DFT results

With DFT (r2SCAN), we obtain for LiAlTiO4 (P4122) a calculated Kane energy parameter of the lowest vertical band-to-band transition of 0.05 eV.
Calculations on Li3S2 (P-3m1) (gap: HSE06, wavelength: 350, thickness: 500) with DFT (r2SCAN) yield a calculated Kane energy parameter of the lowest vertical band-to-band transition of 0.04 eV.
Calculations on Ba2Zn2As2O (P-6m2) with DFT (r2SCAN) yield a calculated Kane energy parameter of the lowest vertical band-to-band transition of 0.72 eV and a calculated optical absorption edge minus bandgap of 0.35 eV.
With DFT (r2SCAN), we obtain for NaMg4AlP4 (C2/m) a calculated Kane energy parameter of the lowest vertical band-to-band transition of 0.00 eV.
Calculations on K5AuAs2 (P63/mmc) with r2SCAN+rVV10 yield a calculated Kane energy parameter of the lowest vertical band-to-band transition of 0.00 eV.
With r2SCAN+rVV10, we obtain for SbOF3 (P-1) a calculated Kane energy parameter of the lowest vertical band-to-band transition of 0.00 eV.
Calculations on CsLuBeTe3 (Cmcm) with r2SCAN+rVV10 yield a calculated Kane energy parameter of the lowest vertical band-to-band transition of 0.23 eV and a calculated optical absorption edge minus bandgap of 0.13 eV.
Calculations on AgCd2AlSe4 (I-42m) with r2SCAN+rVV10 yield a calculated Kane energy parameter of the lowest vertical band-to-band transition of 2.66 eV.
With r2SCAN+rVV10, we obtain for Rb3BN2 (C2/c) a calculated Kane energy parameter of the lowest vertical band-to-band transition of 0.00 eV.
Calculations on Hg3SnF6 (Pa-3) with DFT (r2SCAN) yield a calculated Kane energy parameter of the lowest vertical band-to-band transition of 1.18 eV.
With r2SCAN+rVV10, we obtain for NaAsTe2 (R-3m) a calculated Kane energy parameter of the lowest vertical band-to-band transition of 2.85 eV.
Calculations on Cs2NaGaP2 (Ibam) (gap: HSE06, wavelength: 589, thickness: 500) with DFT (r2SCAN) yield a calculated Kane energy parameter of the lowest vertical band-to-band transition of 0.00 eV.
With r2SCAN+rVV10, we obtain for Li4SrSb2 (R-3m) a calculated Kane energy parameter of the lowest vertical band-to-band transition of 0.35 eV.
Calculations on Pd3V2S8 (Pbam) with DFT (r2SCAN) yield a calculated Kane energy parameter of the lowest vertical band-to-band transition of 0.21 eV.
With r2SCAN+rVV10, we obtain for MgBe2Ta2N4 (R-3m) a calculated Kane energy parameter of the lowest vertical band-to-band transition of 0.95 eV.
Calculations on Cs2PtS2 (Immm) with r2SCAN+rVV10 yield a calculated Kane energy parameter of the lowest vertical band-to-band transition of 0.14 eV.
Calculations on CsZnSb (P63/mmc) with r2SCAN+rVV10 yield a calculated Kane energy parameter of the lowest vertical band-to-band transition of 9.26 eV.
With r2SCAN+rVV10, we obtain for K2Te2Se (Immm) a calculated Kane energy parameter of the lowest vertical band-to-band transition of 0.00 eV.
With DFT (r2SCAN), we obtain for KMgAs (P4/nmm) a calculated Kane energy parameter of the lowest vertical band-to-band transition of 5.97 eV.
Calculations on CaCuBO3 (P21/m) with r2SCAN+rVV10 yield a calculated Kane energy parameter of the lowest vertical band-to-band transition of 0.01 eV.
With r2SCAN+rVV10, we obtain for ordered AgI0.75Br0.25 (Pm-3m) (gap: HSE06, wavelength: 589, thickness: 500) a calculated Kane energy parameter of the lowest vertical band-to-band transition of 0.34 eV.
Calculations on NaNbOF4 (Cc) with r2SCAN+rVV10 yield a calculated Kane energy parameter of the lowest vertical band-to-band transition of 0.07 eV.
Calculations on Na2MgZnP2 (Ibam) with r2SCAN+rVV10 yield a calculated Kane energy parameter of the lowest vertical band-to-band transition of 6.52 eV and a calculated optical absorption edge minus bandgap of 0.20 eV.
With r2SCAN+rVV10, we obtain for CsAu (Pnma) a calculated Kane energy parameter of the lowest vertical band-to-band transition of 0.31 eV.